Simulation summary

Calculations on the Cu_Mo-N_i pair in molybdenum (Mo) (space group Im-3m, no. 229) (supercell of 108 sites, pair distance 2.49 Å, 2 shared host neighbours, N with 5 neighbouring Mo) with r2SCAN yield a change in relaxation volume upon pair formation of 1.0 Å^3, a maximum displacement d_max of the host atoms of 0.33 Å, a Cu Bader charge of -0.26 e, a nearest Cu–Mo separation of 2.67 Å, an offset Δr(Cu) from the lattice site of 0.10 Å and a N Bader charge of -1.45 e.